First-principles data

Q: What does r2SCAN give for Be2BPN4 in Pc?
A: The shear modulus is 239 GPa and the Young's modulus is 555 GPa.

Q: What does r2SCAN give for Cs₂PbW₂MoO₁₂ in No. 5?
A: The shear modulus is 47 GPa and the Young's modulus is 118 GPa.

Q: What does r2SCAN give for TaNbSnC in No. 166?
A: The shear modulus is 96 GPa and the Young's modulus is 242 GPa.

Q: What does r2SCAN give for ordered W₀.₅Mo₀.₅Se₀.₅S₁.₅ in No. 62?
A: The shear modulus is 29 GPa and the Young's modulus is 70 GPa.

Q: What does r2SCAN give for LaPd₂ in No. 139?
A: The shear modulus is 31 GPa and the Young's modulus is 83 GPa.

Q: What does r2SCAN give for Li₅Zn₂N₃ in No. 166?
A: The shear modulus is 59 GPa and the Young's modulus is 144 GPa.

Q: What does r2SCAN+rVV10 give for Ca₂Be₂As₂S in No. 166?
A: The shear modulus is 52 GPa and the Young's modulus is 125 GPa.

Task: estimate the r2SCAN+U result for AgPd7O12 in P2/m.
Answer: shear modulus 59 GPa and Young's modulus 160 GPa

Task: estimate the r2SCAN result for Na₂NiCuAl₄Si₂ in No. 139.
Answer: shear modulus 40 GPa and Young's modulus 97 GPa

Task: estimate the r2SCAN result for VAlB₃ in No. 164.
Answer: shear modulus 105 GPa and Young's modulus 260 GPa

Q: What does r2SCAN give for CsRh₃O₆ in No. 76?
A: The shear modulus is 31 GPa and the Young's modulus is 86 GPa.

Task: estimate the PBEsol result for Zr5CTe3 in Pnma.
Answer: shear modulus 33 GPa and Young's modulus 82 GPa